DFT results

HSE06 gives a neutral H interstitial in Ca2GaAl in Cmcm (32-atom cell) a DOS near E_F (about ±0.4 eV) of 0.437 states/eV per atom.

r²SCAN+rVV10 gives substitutional Cd on the Mo site in β-MoGe₂ (1 out of 9) a DOS near E_F (about ±0.4 eV) of 0.248 states/eV per atom.

HSE06 gives monoclinic Ti₅O in C2/c, No. 15 a DOS near E_F (about ±0.4 eV) of 0.483 states/eV per atom.

optPBE-vdW predicts that substitutional Ge on the Cu site (site 2 of 2) in famatinite-type Cu₃AsSe₄ (1 out of 12) has a DOS near E_F (about ±0.4 eV) of 0.479 states/eV per atom.

r2SCAN predicts that rhombohedral ordered BaGa₀.₅Al₀.₅ in R3m, No. 160 has a DOS near E_F (about ±0.4 eV) of 0.757 states/eV per atom.

PBEsol gives Au substituting for Ni in CaNiGa4 in Pmma (1 in 4) a DOS near E_F (about ±0.4 eV) of 0.348 states/eV per atom.

PBEsol gives Ag16Al15Sn in R3m (remark: doubtful) a DOS near E_F (about ±0.4 eV) of 0.285 states/eV per atom.

r2SCAN gives substitutional Fe on the Rh site in rhombohedral Al₃RhHf₂ in R3̄m, No. 166 (1 out of 4) a DOS near E_F (about ±0.4 eV) of 0.692 states/eV per atom, a degree of spin polarisation around E_F of -1.38 %, a total magnetization of the cell of 1.456 μ_B and a maximum spin magnetic moment on a single atom of 2.479 μ_B.